formula & symmetry & method & magnetization M [μ_B/atom] \\
\hline
Na2Cu(CO3)2·3H2O & P21/c & r2SCAN+U+rVV10 & 0.05 \\